Relaxed structures from a DFT study of TiI4 adsorbed on Al-terminated Al3Ti(110) precovered with 5.7 C2H5 per nm²

They can include metastable forms and reference structures, such as a clean host or a free molecule. Learned potentials proposed many of the starting structures, and made any amorphous part.

A slab (Al66C16H40I4Ti19), relaxed in rev-vdW-DF2 with the first 48 atoms held:
145
Lattice="10.842 0 0 -2.7105 12.9145 0 0 0 30" pbc="T T F"
Al 1.355 2.152 6
Al 4.066 2.152 6
Al 6.776 2.152 6
Al 9.487 2.152 6
Al -1.355 6.457 6
Al 1.355 6.457 6
Al 4.066 6.457 6
Al 6.776 6.457 6
Al -1.355 10.762 6
Al 1.355 10.762 6
Al 4.066 10.762 6
Al 6.776 10.762 6
Al 0 0 7.355
Ti 2.711 0 7.355
Al 5.421 0 7.355
Ti 8.132 0 7.355
Ti 0 4.305 7.355
Al 2.71 4.305 7.355
Ti 5.421 4.305 7.355
Al 8.132 4.305 7.355
Al 0 8.61 7.355
Ti 2.711 8.61 7.355
Al 5.421 8.61 7.355
Ti 8.131 8.61 7.355
Al 1.355 2.152 8.71
Al 4.066 2.152 8.71
Al 6.776 2.152 8.71
Al 9.487 2.152 8.71
Al -1.355 6.457 8.71
Al 1.355 6.457 8.71
Al 4.066 6.457 8.71
Al 6.776 6.457 8.71
Al -1.355 10.762 8.71
Al 1.355 10.762 8.71
Al 4.066 10.762 8.71
Al 6.776 10.762 8.71
Ti 0 0 10.066
Al 2.711 0 10.066
Ti 5.421 0 10.066
Al 8.132 0 10.066
Al 0 4.305 10.066
Ti 2.71 4.305 10.066
Al 5.421 4.305 10.066
Ti 8.132 4.305 10.066
Ti 0 8.61 10.066
Al 2.711 8.61 10.066
Ti 5.421 8.61 10.066
Al 8.131 8.61 10.066
Al 6.788 2.159 11.282
Al 1.37 6.451 11.332
Al 6.784 6.455 11.323
Al -1.367 10.759 11.285
Al 1.37 2.147 11.435
Al 4.05 10.774 11.442
Al 4.097 2.126 11.483
Al 9.483 2.177 11.452
Al -1.343 6.459 11.465
Al 4.081 6.465 11.499
Al 1.322 10.73 11.453
Al 6.78 10.779 11.456
Ti 8.107 0.026 12.72
Ti 0.035 4.305 12.746
Ti 5.469 4.305 12.736
Ti 2.689 8.605 12.737
Ti 8.129 8.603 12.732
Ti -0.021 12.883 12.724
Al 10.813 0.093 12.931
Al 8.174 4.331 12.918
Al -0.018 8.558 12.928
Al 5.407 8.682 13.012
Al 2.674 12.811 12.96
Al 2.761 4.228 13.059
Al 6.759 2.117 13.842
Al -1.389 10.779 13.847
Al 1.384 6.443 13.93
Al 6.779 6.476 13.921
Al 1.365 2.107 14.237
Al 6.78 10.869 14.227
Al 4.116 2.108 14.312
Al 9.429 2.169 14.28
Al -1.343 6.4 14.333
Al 4.081 6.464 14.344
Al 1.276 10.707 14.271
Al 4.034 10.717 14.276
H 8.088 3.416 16.025
H 8.529 9.12 16.1
H 0.003 9.422 16.086
C 1.229 1.782 16.242
C 8.923 2.71 16.176
C 0.799 10.184 16.184
C 7.388 10.99 16.163
C 3.936 11.359 16.21
H 8.234 11.702 16.198
H 4.676 12.175 16.229
H 5.477 1.169 16.269
C 4.691 1.947 16.262
H 5.99 3.719 16.313
C 4.19 6.794 16.341
H 2.957 11.858 16.301
H 0.246 1.33 16.443
C -1.292 6.422 16.362
H 4.627 7.806 16.414
H 1.965 0.995 16.466
H 9.758 3.331 16.533
H -0.861 7.405 16.631
H 1.673 9.637 16.57
H -0.547 5.673 16.68
H 7.433 6.875 16.738
H 2.122 7.426 16.717
C 7.788 9.636 16.736
H 3.861 1.523 16.848
H 4.934 6.105 16.771
H 6.923 8.959 16.812
H 6.592 11.458 16.765
H -0.54 11.797 16.818
C 5.211 3.227 16.92
H 0.797 3.845 16.858
H 7.608 1.145 16.958
H 2.487 3.381 17.028
H 7.86 5.171 16.972
C 1.459 3.007 17.125
H 4.411 3.97 17.051
H 2.428 5.72 17.085
C 8.227 6.199 17.097
C 2.875 6.726 17.121
C 8.533 1.675 17.23
C 0.368 11.276 17.162
H 1.145 12.043 17.301
H 9.309 0.909 17.383
H 3.405 9.619 17.445
H 5.139 9.931 17.363
C 4.157 10.42 17.395
H 8.23 9.718 17.744
H 5.643 3.032 17.917
H 8.354 2.154 18.209
H 1.291 2.783 18.194
H 8.326 6.379 18.182
H 3.013 6.982 18.187
H 0.141 10.859 18.158
H 4.104 10.972 18.352
I -0.572 8.354 19.989
I 8.01 11.896 20.025
I 6.094 8.163 20.167
Ti 8.157 9.49 20.896
I 8.265 9.534 23.442

A slab (Al66C16H40I4Ti19), relaxed in rev-vdW-DF2 with the first 48 atoms held:
145
Lattice="10.842 0 0 -2.7105 12.9145 0 0 0 30" pbc="T T F"
Al 1.355 2.152 6
Al 4.066 2.152 6
Al 6.776 2.152 6
Al 9.487 2.152 6
Al -1.355 6.457 6
Al 1.355 6.457 6
Al 4.066 6.457 6
Al 6.776 6.457 6
Al -1.355 10.762 6
Al 1.355 10.762 6
Al 4.066 10.762 6
Al 6.776 10.762 6
Al 0 0 7.355
Ti 2.711 0 7.355
Al 5.421 0 7.355
Ti 8.132 0 7.355
Ti 0 4.305 7.355
Al 2.71 4.305 7.355
Ti 5.421 4.305 7.355
Al 8.132 4.305 7.355
Al 0 8.61 7.355
Ti 2.711 8.61 7.355
Al 5.421 8.61 7.355
Ti 8.131 8.61 7.355
Al 1.355 2.152 8.71
Al 4.066 2.152 8.71
Al 6.776 2.152 8.71
Al 9.487 2.152 8.71
Al -1.355 6.457 8.71
Al 1.355 6.457 8.71
Al 4.066 6.457 8.71
Al 6.776 6.457 8.71
Al -1.355 10.762 8.71
Al 1.355 10.762 8.71
Al 4.066 10.762 8.71
Al 6.776 10.762 8.71
Ti 0 0 10.066
Al 2.711 0 10.066
Ti 5.421 0 10.066
Al 8.132 0 10.066
Al 0 4.305 10.066
Ti 2.71 4.305 10.066
Al 5.421 4.305 10.066
Ti 8.132 4.305 10.066
Ti 0 8.61 10.066
Al 2.711 8.61 10.066
Ti 5.421 8.61 10.066
Al 8.131 8.61 10.066
Al 6.787 2.156 11.284
Al 1.368 6.449 11.331
Al 6.783 6.455 11.322
Al -1.368 10.756 11.287
Al 1.367 2.148 11.436
Al 1.325 10.732 11.44
Al 4.05 10.777 11.443
Al 4.096 2.127 11.478
Al 9.481 2.176 11.459
Al -1.345 6.457 11.464
Al 4.081 6.463 11.495
Al 6.781 10.783 11.475
Ti 8.107 0.024 12.726
Ti 0.032 4.309 12.744
Ti 5.468 4.304 12.735
Ti 2.692 8.596 12.732
Ti 8.127 8.603 12.732
Ti -0.022 12.883 12.727
Al 8.173 4.335 12.924
Al -0.018 8.544 12.911
Al 2.673 12.822 12.949
Al 10.811 0.085 12.955
Al 2.758 4.227 13.044
Al 5.407 8.689 13.024
Al 6.764 2.118 13.845
Al -1.391 10.751 13.848
Al 1.38 6.436 13.93
Al 6.777 6.479 13.918
Al 1.363 2.102 14.234
Al 1.305 10.669 14.214
Al 4.117 2.113 14.309
Al 9.428 2.179 14.294
Al -1.343 6.412 14.335
Al 4.079 6.464 14.336
Al 4.039 10.735 14.271
Al 6.8 10.837 14.29
H 8.109 3.473 16.034
H -0.04 9.46 16.038
C 0.7 10.277 16.113
C 8.934 2.756 16.187
C 7.282 11.152 16.246
C 3.848 11.355 16.208
H 8.042 11.954 16.23
H 5.484 1.167 16.253
C 1.268 1.936 16.26
C 4.715 1.963 16.255
H 6 3.75 16.277
C 4.161 6.795 16.333
H 2.848 11.811 16.302
H -0.683 11.967 16.286
H 4.554 12.2 16.265
C -1.332 6.513 16.362
H 4.689 7.763 16.413
H 2.004 1.172 16.546
H 0.288 1.519 16.536
H 9.778 3.367 16.543
H 8.668 9.474 16.542
H -0.896 7.501 16.597
H 2.147 7.612 16.633
H 2.53 3.646 16.746
H 0.811 4.03 16.722
H -0.608 5.768 16.733
H 7.394 7.02 16.663
H 1.554 9.849 16.661
H 6.407 11.592 16.746
H 4.826 6.045 16.788
H 3.885 1.557 16.854
C 5.266 3.228 16.916
C 0.12 11.472 16.858
H 7.62 1.181 16.955
C 1.536 3.246 16.995
H 7.779 5.316 16.971
H 2.293 5.894 17.042
C 7.793 9.941 17.024
H 4.468 3.953 17.126
C 8.164 6.342 17.07
C 2.823 6.858 17.073
H 7.027 9.154 17.101
H 0.884 12.24 17.055
C 8.533 1.725 17.241
H 5.081 9.909 17.303
H 9.316 0.97 17.413
H 3.354 9.555 17.359
C 4.088 10.373 17.354
H -0.312 11.182 17.828
H 5.763 3.006 17.876
H 1.495 3.123 18.092
H 2.95 7.122 18.138
H 8.091 10.209 18.054
H 8.33 2.208 18.214
H 8.235 6.559 18.15
H 4.012 10.88 18.333
I 4.983 0.335 19.898
I 0.804 0.064 19.958
I 0.457 9.491 20.272
Ti 0.273 11.978 20.869
I 0.295 12.221 23.405

A slab (Al66C16H40I4Ti19), relaxed in rev-vdW-DF2 with the first 48 atoms held:
145
Lattice="10.842 0 0 -2.7105 12.9145 0 0 0 30" pbc="T T F"
Al 1.355 2.152 6
Al 4.066 2.152 6
Al 6.776 2.152 6
Al 9.487 2.152 6
Al -1.355 6.457 6
Al 1.355 6.457 6
Al 4.066 6.457 6
Al 6.776 6.457 6
Al -1.355 10.762 6
Al 1.355 10.762 6
Al 4.066 10.762 6
Al 6.776 10.762 6
Al 0 0 7.355
Ti 2.711 0 7.355
Al 5.421 0 7.355
Ti 8.132 0 7.355
Ti 0 4.305 7.355
Al 2.71 4.305 7.355
Ti 5.421 4.305 7.355
Al 8.132 4.305 7.355
Al 0 8.61 7.355
Ti 2.711 8.61 7.355
Al 5.421 8.61 7.355
Ti 8.131 8.61 7.355
Al 1.355 2.152 8.71
Al 4.066 2.152 8.71
Al 6.776 2.152 8.71
Al 9.487 2.152 8.71
Al -1.355 6.457 8.71
Al 1.355 6.457 8.71
Al 4.066 6.457 8.71
Al 6.776 6.457 8.71
Al -1.355 10.762 8.71
Al 1.355 10.762 8.71
Al 4.066 10.762 8.71
Al 6.776 10.762 8.71
Ti 0 0 10.066
Al 2.711 0 10.066
Ti 5.421 0 10.066
Al 8.132 0 10.066
Al 0 4.305 10.066
Ti 2.71 4.305 10.066
Al 5.421 4.305 10.066
Ti 8.132 4.305 10.066
Ti 0 8.61 10.066
Al 2.711 8.61 10.066
Ti 5.421 8.61 10.066
Al 8.131 8.61 10.066
Al 6.787 2.157 11.285
Al 1.371 6.451 11.334
Al 6.784 6.454 11.319
Al -1.369 10.758 11.291
Al 1.368 2.147 11.424
Al 1.324 10.73 11.45
Al 4.05 10.776 11.443
Al 4.095 2.125 11.481
Al 9.484 2.176 11.458
Al -1.343 6.461 11.463
Al 4.082 6.462 11.5
Al 6.778 10.781 11.47
Ti 8.108 0.026 12.726
Ti 0.034 4.313 12.739
Ti 5.468 4.301 12.735
Ti 2.69 8.601 12.739
Ti 8.128 8.605 12.734
Ti -0.022 12.876 12.724
Al 10.808 0.069 12.932
Al 8.173 4.336 12.918
Al -0.016 8.556 12.922
Al 2.759 4.231 13.039
Al 5.406 8.686 13.027
Al 2.677 12.82 12.952
Al 6.767 2.122 13.848
Al 1.38 6.441 13.936
Al 6.772 6.477 13.914
Al -1.387 10.759 13.859
Al 1.361 2.08 14.18
Al 4.123 2.116 14.316
Al 9.434 2.183 14.286
Al -1.342 6.406 14.329
Al 4.074 6.46 14.35
Al 1.284 10.714 14.262
Al 4.041 10.729 14.265
Al 6.804 10.835 14.283
H 8.144 3.5 16.036
H 0.024 9.417 16.066
H 5.471 1.103 16.227
C 1.288 1.935 16.2
C 8.955 2.764 16.18
C 0.796 10.2 16.173
C 7.352 11.174 16.221
C 3.909 11.346 16.204
H 8.124 11.965 16.168
H 4.615 12.191 16.241
C 4.705 1.9 16.263
H 2.912 11.801 16.319
H 2.584 3.676 16.439
H 6.013 3.667 16.354
C 9.462 6.495 16.355
C 4.19 6.737 16.354
H 2.008 1.155 16.49
H 0.304 1.576 16.531
H 4.728 7.698 16.451
H 8.722 9.484 16.514
H 9.809 3.35 16.553
H 0.867 4.041 16.604
H 7.357 7.071 16.599
H -0.918 7.465 16.612
H 1.676 9.681 16.582
H -0.691 5.722 16.738
H 2.18 7.54 16.717
H 6.499 11.638 16.738
H -0.563 11.823 16.747
H 3.874 1.475 16.848
C 1.632 3.279 16.826
H 4.86 5.968 16.773
H 7.614 1.192 16.902
H 7.674 5.349 16.897
C 5.267 3.136 16.971
C 8.091 6.361 17.02
C 7.869 9.973 17.012
H 2.345 5.821 17.107
C 2.872 6.786 17.13
H 7.096 9.199 17.129
C 0.321 11.29 17.133
C 8.53 1.718 17.209
H 4.477 3.862 17.205
H 5.162 9.898 17.273
H 1.096 12.05 17.316
H 9.304 0.953 17.373
H 3.436 9.564 17.395
C 4.177 10.374 17.353
H 5.757 2.871 17.924
H 1.729 3.222 17.925
H 8.201 10.259 18.025
H 8.132 6.563 18.106
H 0.042 10.87 18.116
H 8.325 2.183 18.19
H 3.029 7.04 18.194
H 4.144 10.893 18.328
I 0.888 0.587 19.793
I -0.709 4.456 19.948
I 3.375 3.854 20.649
Ti 1.032 2.867 20.948
I 0.555 2.567 23.434

A slab (Al66C16H40I4Ti19), relaxed in rev-vdW-DF2 with the first 48 atoms held:
145
Lattice="10.842 0 0 -2.7105 12.9145 0 0 0 30" pbc="T T F"
Al 1.355 2.152 6
Al 4.066 2.152 6
Al 6.776 2.152 6
Al 9.487 2.152 6
Al -1.355 6.457 6
Al 1.355 6.457 6
Al 4.066 6.457 6
Al 6.776 6.457 6
Al -1.355 10.762 6
Al 1.355 10.762 6
Al 4.066 10.762 6
Al 6.776 10.762 6
Al 0 0 7.355
Ti 2.711 0 7.355
Al 5.421 0 7.355
Ti 8.132 0 7.355
Ti 0 4.305 7.355
Al 2.71 4.305 7.355
Ti 5.421 4.305 7.355
Al 8.132 4.305 7.355
Al 0 8.61 7.355
Ti 2.711 8.61 7.355
Al 5.421 8.61 7.355
Ti 8.131 8.61 7.355
Al 1.355 2.152 8.71
Al 4.066 2.152 8.71
Al 6.776 2.152 8.71
Al 9.487 2.152 8.71
Al -1.355 6.457 8.71
Al 1.355 6.457 8.71
Al 4.066 6.457 8.71
Al 6.776 6.457 8.71
Al -1.355 10.762 8.71
Al 1.355 10.762 8.71
Al 4.066 10.762 8.71
Al 6.776 10.762 8.71
Ti 0 0 10.066
Al 2.711 0 10.066
Ti 5.421 0 10.066
Al 8.132 0 10.066
Al 0 4.305 10.066
Ti 2.71 4.305 10.066
Al 5.421 4.305 10.066
Ti 8.132 4.305 10.066
Ti 0 8.61 10.066
Al 2.711 8.61 10.066
Ti 5.421 8.61 10.066
Al 8.131 8.61 10.066
Al 6.787 2.157 11.284
Al 1.369 6.45 11.331
Al 6.784 6.456 11.317
Al -1.369 10.758 11.29
Al 1.367 2.146 11.433
Al 4.049 10.776 11.443
Al 4.096 2.124 11.483
Al 9.483 2.175 11.456
Al -1.344 6.46 11.463
Al 4.082 6.464 11.492
Al 1.323 10.732 11.45
Al 6.779 10.782 11.47
Ti 8.107 0.024 12.727
Ti 0.034 4.309 12.74
Ti 5.469 4.302 12.733
Ti 2.689 8.6 12.736
Ti 8.128 8.604 12.731
Ti -0.023 12.88 12.728
Al 10.809 0.08 12.945
Al 8.173 4.332 12.913
Al -0.017 8.555 12.923
Al 2.759 4.225 13.044
Al 5.407 8.684 13.015
Al 2.674 12.816 12.959
Al 6.763 2.12 13.846
Al 1.381 6.436 13.932
Al 6.781 6.475 13.912
Al -1.39 10.759 13.856
Al 1.361 2.097 14.22
Al 4.12 2.118 14.322
Al 9.435 2.193 14.284
Al -1.34 6.397 14.323
Al 4.085 6.446 14.316
Al 1.282 10.701 14.265
Al 4.035 10.716 14.268
Al 6.8 10.83 14.279
H 8.112 3.488 16.023
H -0.009 9.45 16.087
C 1.256 1.912 16.242
C 8.923 2.754 16.176
C 0.765 10.234 16.182
C 7.332 11.148 16.223
C 3.891 11.341 16.204
H 8.108 11.936 16.182
H 4.606 12.178 16.239
H 5.456 1.139 16.263
C 4.691 1.937 16.275
H 6.004 3.7 16.349
C 9.468 6.49 16.346
C 4.189 6.785 16.306
H 2.898 11.809 16.303
H 4.73 7.746 16.383
H 1.982 1.131 16.515
H 0.271 1.515 16.527
H 8.687 9.442 16.5
H 9.768 3.34 16.569
H 7.357 7.048 16.584
H -0.914 7.466 16.588
H 2.173 7.608 16.561
H 1.637 9.726 16.619
H 2.533 3.63 16.672
H 0.812 3.999 16.734
H -0.68 5.727 16.736
H 6.478 11.61 16.739
H -0.595 11.877 16.683
H 7.599 1.141 16.834
H 4.839 6.027 16.77
H 3.853 1.525 16.858
H 7.699 5.341 16.934
C 1.556 3.22 16.968
C 5.245 3.187 16.963
H 2.318 5.906 17.037
C 8.103 6.362 17.023
C 2.848 6.873 17.033
C 7.839 9.936 17.004
H 7.059 9.169 17.117
C 0.282 11.356 17.099
C 8.482 1.697 17.185
H 4.455 3.924 17.163
H 5.128 9.911 17.317
H 1.059 12.118 17.263
H 9.27 0.956 17.389
H 3.401 9.567 17.402
C 4.137 10.382 17.368
H 5.714 2.945 17.933
H 8.176 10.211 18.018
H 1.568 3.097 18.066
H 8.151 6.598 18.101
H 2.968 7.175 18.088
H -0.011 10.974 18.092
H 8.208 2.152 18.152
H 4.078 10.91 18.336
I 0.184 8.12 19.693
I 9.73 4.193 20.021
I 2.912 5.072 20.601
Ti 0.524 5.92 20.953
I 0.087 6.273 23.439
